Simulation summary

With ωB97M(2)//PBE0-D3(BJ), we obtain for the gas-phase reaction Ti(NHtBu)(OMe)3 → Ti(NH2)(OMe)3 + Me2C=CH2 (remark: not checked against measurements) an enthalpy change of the reaction at 298 K of 77.4 kJ/mol.

With r2SCAN+rVV10, we obtain for a wurtzite-phase Al0.67Sc0.33N (0001) layer between two grounded Ti-terminated TiN (111) contacts (8 cation planes thick, ordered alloy with zigzag chains of the rarer cation, rock-salt TiN strained to fit the film, single domain, with 1/3 N added for each outermost cation at its top interface, polarized toward the top interface) (remark: not checked against measurements) an average out-of-plane polar off-centering of cations relative to anions in the bulk of 0.50 angstrom.

With r2SCAN+rVV10 on rev-vdW-DF2 geometries, we obtain for an ordered monolayer of the thiol C4H10S (R-SH → RS* + H*, R = butyl, H* on a surface anion) on bare rutile TiO2(110) (2.61 molecules/nm², 1 per cell) (remark: not checked against measurements; sensitive to the slab's thickness) a monolayer formation energy per molecule from the uncoated substrate and the vapor (negative values favorable) of -1.25 eV.

Calculations on germanium atoms randomly occupying silicon lattice sites in NiSi2 [Fm-3m] (12.1 defects per 100 lattice sites, i.e. 18% of the Si sublattice) with DFT (PBEsol) yield a typical Ge–Ge nearest-neighbor distance of 2.78 angstrom, a typical nearest-neighbor distance from Ge to Ni of 2.38 angstrom, a typical nearest-neighbor distance from Ge to Si of 2.71 angstrom, a typical Ni–Ni nearest-neighbor distance of 3.76 angstrom, a typical nearest-neighbor distance from Ni to Si of 2.31 angstrom and a typical Si–Si nearest-neighbor distance of 2.68 angstrom.

With scalar-relativistic MP2, we obtain for the isolated neutral O–Ag diatomic system (lowest electronic state found, relative to the separated-atom limit) (remark: not checked against measurements) an interaction potential at an internuclear distance of 1.8 Å of -1.566 eV.

Calculations on an ordered monolayer of the thiol C10H5F17S (R-SH → RS* + H*, R = 1H,1H,2H,2H-perfluorodecyl, H* on a surface anion) on pristine m-ZrO2(-111) (2.25 molecules/nm², 1 per cell) with rev-vdW-DF2 (remark: this kind of calculation missed its lab check; such tilts were far too large) yield a tilt angle of the tails relative to the surface normal of 56 degrees.

With hybrid DFT (HSE06), we obtain for Be on Ta's site in B-Ta2O5 [C2/c] (remark: this charge state isn't settled) a shortest Be–O bond length, q = 0 of 1.57 angstrom, a Be displacement from the ideal lattice site, charge state 0 of 0.94 angstrom, a shortest Be–O bond length, q = -3 of 1.52 angstrom and a Be displacement from the ideal lattice site, charge state -3 of 0.92 angstrom.

With hybrid DFT (HSE06), we obtain for three-coordinated Si defect (2 × N, 1 × O neighbors) near the interface of Si(001) with Si2N2O (3.4 Å into the amorphous Si2N2O from interface 2, total charge 0, reaction: Si-H + HF → Si-F + H2) (remark: one path at one site in one model; the reactants have a lower arrangement; not checked against measurements) an initial-state energy EIS referenced to the isolated neutral passivated dangling bond and HF(g) of 0.31 eV.

Calculations on a C atom (in CH3AlCl; bonded to 3 H and Al) of the adsorbed product of the step N-H* + AlMe2Cl → N-AlMeCl* + CH4 on β-Si3N4 (0001) facet functionalized with NH2 at 6.0/nm² and NH at 6.0/nm² (at a coverage of 0.67/nm²) with r2SCAN ΔSCF on r2SCAN+rVV10 geometries (remark: not checked against measurements; the product may have lower forms) yield a C 1s CLS (reference: C bonded to 3 H and Al in AlMe2Cl gas) of -2.58 eV, an initial-state part of the C 1s shift (relative to C bonded to 3 H and Al in gaseous AlMe2Cl) of -1.47 eV and a final-state (screening) part of the C 1s shift (relative to C bonded to 3 H and Al in gaseous AlMe2Cl) of -1.11 eV.

Calculations on gaseous RuOF4 (name: tetrafluorooxoruthenium) with binary-encounter-Bethe (BEB) theory on Hartree-Fock orbitals with an ωB97M-V threshold (remark: not checked against measurements; its ionization threshold is unsure; Hartree-Fock's electronic state may differ from DFT's) yield a total electron impact ionisation cross-section at 200 eV of 7.80 Å², a total electron impact ionisation cross-section at 500 eV of 5.30 Å² and a total electron impact ionisation cross-section at 1000 eV of 3.42 Å².

With DFT-LDA, we obtain for wurtzite Zn0.67Mg0.33O with In on 8.33% of the cation sites and compensating vacancies on 4.17% of the cation sites (stress-free, one quasi-random Zn26Mg16In4O48 cell) (remark: the same calculation in HSE06 missed its lab check) a calculated bandgap energy (counting any defect levels) of 1.24 eV.

Calculations on gaseous BCl (name: boron monochloride) with ωB97M-V//ωB97X-D3(BJ) (remark: more diffuse functions might bind the anion more; the ion is at best metastable) yield a B 2p component of the MO hosting the attached electron after geometry relaxation of the anion of 88 %, a Cl 3p component of the MO hosting the attached electron after geometry relaxation of the anion of 8 % and an rms radius of the added electron's orbital at the anion equilibrium geometry of 2.1 angstrom.

Calculations on Fe incorporated on the Ga sublattice in monoclinic Ga2O3 (charge 0, spin 5/2, on the Ga site with 6 O at a mean 2.00 Å, about Cs symmetry, nucleus: O with 3 Ga at 1.86 to 2.07 Å and 1 Fe at 2.05 Å, 2.05 Å from the atom with the most spin) with r2SCAN on HSE06 geometries yield an e²qQ/h for ¹⁷O of -2.62 MHz and an integrated spin magnetization in the atom's Voronoi volume of 0.096 electrons.

Calculations on Si in place of one Al atom 5.3 Å below the Al-terminated Al3Ta(110) surface with rev-vdW-DF2 (remark: this method missed its lab check on pure metals) yield a Si_Al defect formation energy with chemical potentials from solid Si and solid Al of 0.23 eV.

Calculations on an ordered monolayer of the thiol C10H5F17S (R-SH → RS* + H*, R = 1H,1H,2H,2H-perfluorodecyl, H* on a surface anion) on bare monoclinic HfO2(001) (3.79 molecules per nm², 1 per cell) with BEEF-vdW on rev-vdW-DF2 geometries (remark: not checked against measurements) yield a monolayer formation energy per molecule from the uncoated substrate and the vapor (negative values favorable) of -1.81 eV.

With r2SCAN+rVV10, we obtain for 2D monolayer MoS2 with substituted S sites at an areal density of 2.9 nm⁻² (2 O per site) (1.40 nm² supercell) (remark: a rebuilt layer, which a real surface needn't reach; this coverage is unstable against its neighbours, or a lower structure was missed) a number of back bonds broken in the simulation cell of 6.